r2SCAN+rVV10 predicts that EtI adsorbed on bare Cu(111) (coverage 1.14 per nm², intact) has a shortest bond from adsorbate I to surface Cu of 2.71 Å, a largest change in I-C bond length on adsorption of 0.060 Å, a largest change in C-C bond length on adsorption of -0.008 Å and a largest change in C-H bond length on adsorption of 0.006 Å.